Computed values

NbSe₅, two-dimensional crystal by HSE06 (remark: doubtful) -> work function 4.24 eV
YZnNiGe₂(100) surface in I4̄m2, 6.0 Å film by PBEsol -> work function 4.26 eV
Ti₃TaIn₂(110) surface in P4/mmm, 9.3 Å film by HSE06 -> work function 4.60 eV
MoNiCu₂(110) surface in P4mm, 9.1 Å film by LDA -> work function 4.74 eV
CaLa₂Ir(112̄0) surface in R3̄m, 6.2 Å film by optB88-vdW -> work function 2.11 eV
Ca₅Ag(110) surface in P4/mmm, 10.6 Å film by r²SCAN+SOC -> work function 2.80 eV
Pd₈Te(100) surface in I4/mmm, 8.3 Å film by HISS -> work function 4.98 eV
V₃Zn₂N(001) surface in P4₁32, 4.9 Å film by HISS -> work function 3.98 eV
FePd₃Cu(100) surface in Cmcm, 7.8 Å film by HSE06 -> work function 4.69 eV
Nb₂CN(112̄0) surface in P3m1, 7.7 Å film by WC -> work function 3.49 eV
V₂Ni₁₃(001) surface in P1̄, 12.3 Å film by HISS -> work function 4.32 eV
L12 Fe₃Ge(311) surface, 4.3 Å film by PBEsol (remark: doubtful: the cells may differ in a second way, such as a distortion that only some of them made, so their differences needn't come from the stated change) -> work function 4.56 eV
HfRhSi, thin film exposing the (100) face, about 13 Å thick, with Nb for the outermost Hf by r2SCAN -> work function 3.59 eV
CaIn2Ir4Sn4, (001) film, about 14 Å thick (on the ordered crystal's own axes), with Ge for the outermost Sn by MS-B86bl -> work function 4.78 eV
ScPtIn₂(001) surface in Cmcm, 3.8 Å film by r²SCAN+SOC -> work function 4.02 eV
TaSnPtS6 in Cm, sheet, 1 layer by r2SCAN (remark: doubtful) -> work function 5.31 eV
W₂Mo₉(001) surface in C2/m, 10.9 Å film by LDA -> work function 3.58 eV
Sc₄C₂F₃ in P3̄m1, two-dimensional crystal, 1 layer by r²SCAN+D3(BJ) -> work function 3.68 eV
Ca₃RhSn₃(001) surface in C2/m, 14.2 Å film by PBEsol -> work function 3.67 eV
MgLa2Y in P4mm, (110) surface, 7.8 Å film by r2SCAN -> work function 3.03 eV
RhPd₃As₈(0001) surface in R3̄, 10.4 Å film by r2SCAN (remark: doubtful: the cells may differ in a second way, such as a distortion that only some of them made, so their differences needn't come from the stated change) -> work function 4.88 eV
La₆RhCo₂(101̄0) surface in P3̄1m, 12.1 Å film by HSE06 -> work function 2.72 eV
SrCuGaSi₂(100) surface in I4̄m2, 8.5 Å film by r²SCAN+SOC -> work function 3.59 eV
AgIn4 in I4/m, (110) surface, 4.9 Å film by optB88-vdW -> work function 4.46 eV
MgCo₄Ga₃(112̄0) surface in R3̄m, 10.1 Å film by LDA -> work function 4.79 eV
LaCu₃Ge₂(101̄0) surface in P6₃/mmc, 7.1 Å film by LDA -> work function 3.69 eV
Hf₃Rh₂PdGaAl₂(010) surface in Amm2, 18.6 Å film by PBEsol -> work function 4.28 eV
V₃Ru(001) surface in Cmcm, 6.3 Å film by WC -> work function 4.43 eV
TaWCo₄(101̄0) surface in P3̄m1, 12.1 Å film by EV93 -> work function 3.78 eV
IrNi3Se8 in P-3m1, sheet, 3 layers by r²SCAN+rVV10 -> work function 5.39 eV
CaCu₂As₂(112̄0) surface in P3̄m1, 4.0 Å film by PBEsol -> work function 4.05 eV
NiSi₂ (nickel disilicide), thin film exposing the (311) face, about 15 Å thick, with Al for the outermost Si by HSE06 -> work function 4.82 eV